DFT results

DFT-r2SCAN run on Al₃InP₄ in P4̄3m, (1 0 0) slab, terminated by In (out of InAl) over 2 P and, on the other side, terminated by Al (out of InAl) over 2 P finished: mean specific surface energy = 1.29 J/m^2, energy of the lowest unoccupied surface state below the CBM = 0.64 eV, isotropic part of the mean tensile surface stress = -0.2 N/m
r2SCAN+rVV10 run on Hf₄Ba₅S₁₃ in I4/mmm, (0 0 1) slab, terminated by S over Ba, from the bulk band edges finished: electron affinity (EA) = 3.38 eV